Calculated properties

According to r2SCAN+U, VAlO$_4$ [C2/m, monoclinic] (remark: without LO-TO splitting) has a highest phonon wavenumber at q = 0 (without LO–TO splitting) of 980 1/cm.